DFT results

rev-vdW-DF2 gives NH2NH/Rh(211) with 1.7 EtCp nm⁻² preadsorbed (slab cell with a surface area of 1.78 nm²) (remark: this method missed its lab check on clean surfaces; the clean surface was searched harder than the layer; the clean surface's cell may differ in width) a change in adsorption energy relative to the clean surface (positive = weaker binding) of 0.26 eV. rev-vdW-DF2 predicts that incoming Zn atom adsorbed on Mo(110) with 14.3 Zn per nm² already on the surface (slab cell with a surface area of 1.75 nm²) (remark: this method missed its lab check on clean surfaces; the clean surface's cell may differ in width) has a change in adsorption energy relative to the clean surface (positive = weaker binding) of 0.80 eV. RPBE//rev-vdW-DF2 predicts that BH3 adsorbed on Ru(0001) precovered with 3.1 Me-amd per nm² (1.59 nm² cell, Me-amd: N,N'-dimethylacetamidinate) (remark: the same calculation in rev-vdW-DF2 missed its lab check on clean surfaces; the clean surface's cell may differ in width) has a change in adsorption energy relative to the clean surface (positive = weaker binding) of 0.61 eV.